ωB97M-V/SMD//B3LYP-D4 predicts that the aqueous reaction Si(OH)3-N(SiH3)2 + HF + H3PO4 (Si–N cleavage, silicon nitride cluster model) (3 further explicit waters, etchant at 1 mol/L, its parts already together, associative path) (remark: this method missed its lab check) has a Gibbs energy of the third intermediate relative to the separated reactants (adduct, 25 °C) of 35.4 kJ/mol, a Gibbs energy of the fourth transition state relative to the separated reactants (H transfer, 25 °C) of 41.9 kJ/mol, a Gibbs energy of the fourth intermediate relative to the separated reactants (adduct, 25 °C) of 7.0 kJ/mol, a Gibbs energy of the fifth transition state relative to the separated reactants (Si-N breaks, 25 °C) of 8.3 kJ/mol and a Gibbs energy of the product complex relative to the separated reactants (25 °C) of -30.1 kJ/mol.

r2SCAN-D4/SMD//B3LYP-D4 gives the Sn-O cleavage reaction in the wet etch of Sn silicate by aqueous HF2⁻ (model cluster Sn(OH)3-OSi(OH)3) (3 further explicit waters, etchant at 1 mol/L, a path on which the metal first binds the new group) (remark: this method missed its lab check; includes the metal's uptake of water; the metal may hold too few waters; forms with a further bridge, which can be much lower, were left out) a Gibbs energy of the third intermediate relative to the separated reactants (with the bond whole and a new group other than water on the metal, 25 °C) of -91.9 kJ/mol, a Gibbs energy of the fourth transition state relative to the separated reactants (Sn-O breaks, 25 °C) of -62.4 kJ/mol and a Gibbs energy of the product complex relative to the separated reactants (25 °C) of -100.3 kJ/mol.

ωB97M-V/SMD//B3LYP-D4 gives the Ti(OH)3-OTi(OH)3 + 2 HF reaction (aqueous, Ti-O cleavage, TiO2 cluster model) (3 further explicit waters, etchant at 1 mol/L, its parts already together, a path on which the metal first binds the new group) (remark: this method missed its lab check; includes the metal's uptake of water; the metal may hold too few waters; forms with a further bridge, which can be much lower, were left out) a Gibbs energy of the third intermediate relative to the separated reactants (with the bond whole and a new group other than water on the metal, 25 °C) of -63.9 kJ/mol, a Gibbs energy of the fourth transition state relative to the separated reactants (H transfer, 25 °C) of -26.9 kJ/mol, a Gibbs energy of the fourth intermediate relative to the separated reactants (with the bond whole and a new group other than water on the metal, 25 °C) of -37.0 kJ/mol, a Gibbs energy of the fifth transition state relative to the separated reactants (Ti-O breaks, 25 °C) of -33.8 kJ/mol and a Gibbs energy of the product complex relative to the separated reactants (25 °C) of -42.0 kJ/mol.

ωB97M-V/SMD//B3LYP-D4 gives the cleavage of the Ge–O bond by H2O2 (O–O bond retained) in water for the Ge(OH)F2-OGe(OH)3 cluster model of GeO2 (3 further explicit waters, etchant at 1 mol/L, associative path) (remark: this method missed its lab check) a Gibbs energy of the third intermediate relative to the separated reactants (adduct, 25 °C) of 15.4 kJ/mol, a Gibbs energy of the fourth transition state relative to the separated reactants (H transfer, 25 °C) of 19.2 kJ/mol, a Gibbs energy of the fourth intermediate relative to the separated reactants (adduct, 25 °C) of 15.5 kJ/mol, a Gibbs energy of the fifth transition state relative to the separated reactants (Ge-O breaks, 25 °C) of 27.6 kJ/mol and a Gibbs energy of the product complex relative to the separated reactants (25 °C) of 17.5 kJ/mol.